the reaction Al(Me-amd)* → Al* + Me-amd* on Al/Rh-terminated RhAl(110) (Me-amd: N,N'-dimethylacetamidinate) was studied in rev-vdW-DF2 (remark: this method missed its lab check; DFT didn't follow the whole path), where its activation energy (Ea) relative to the adsorbed reactant state equals 1.29 eV. Within rev-vdW-DF2, the decomposition of adsorbed Ru(acac)2 to adsorbed Ru(acac) and adsorbed acetylacetonate on Ru(10-15) (acac: acetylacetonate) (remark: this method missed its lab check; the barrier may be too low, as DFT didn't follow the whole path) is found to have an activation energy (Ea) relative to the adsorbed reactant state of 0.31 eV. the dissociation of adsorbed CH2C(O)CHC(C)O into adsorbed CHC(O)CHC(C)O and H on Mo(111) was studied in RPBE//rev-vdW-DF2, where its activation energy (Ea) relative to the adsorbed reactant state equals 1.23 eV. the reaction SiHCH3* → CH3* + SiH* on Si-terminated Mo3Si(110) was studied in optB88-vdW//rev-vdW-DF2 (remark: the same calculation in rev-vdW-DF2 missed its lab check), where its activation energy (Ea) relative to the adsorbed reactant state equals 1.14 eV.